First-principles data

crystal  system  functional  remark  mean ΔE_rxn from zero up to this coverage [eV]
F adsorbed on clean Al(110), coverage 8.9 nm⁻²  reaction HF(g) → F(surface) + 1/2 H2(g), simulation cell with a 0.90 nm² cross-section parallel to the surface  RPBE//r²SCAN+rVV10  r2SCAN+rVV10 missed its lab check; a rebuilt layer, which a real surface needn't reach  -1.56
initially bare Mo(100), after adsorbing 1.3 F per nm²  reaction F(g) → F(surface), 0.79 nm² cell  RPBE//r²SCAN+rVV10  r2SCAN+rVV10 missed its lab check; a rebuilt layer, which a real surface needn't reach; r2SCAN+rVV10's magnetism here may be an artefact  -5.06
Si(100) slab with Cl surface coverage of 13.5 atoms per square nanometre, built from the bare p(2×2) surface with buckled dimers  reaction Cl(g) → Cl(surface), simulation cell with a 1.18 nm² cross-section parallel to the surface  rev-vdW-DF2//r²SCAN+rVV10  r2SCAN+rVV10 missed its lab check on metals; a rebuilt layer, which a real surface needn't reach  -3.45
N adsorbed on clean Cu(111), coverage 1.5 nm⁻²  reaction N(g) → N(surface), simulation cell with a 0.66 nm² cross-section parallel to the surface  rev-vdW-DF2//r²SCAN+rVV10  r2SCAN+rVV10 missed its lab check  -3.74